Calculated properties

AgCd2CuGa2Se6 [P1, no. 1] by hybrid DFT (HSE06) -> ΔH_mix relative to AgCdGaSe3 (Cm) and CuCdGaSe3 (Cm) 4.902 meV/atom